Calculated properties

hexagonal GaW3C2 (P63/mmc, #194) was studied in AM05, where its DOS within ~0.4 eV of EF equals 0.585 states/eV per atom.
Within HSE03, AgBC4P4 (P-43m) is found to have a computed bandgap energy of 3.81 eV.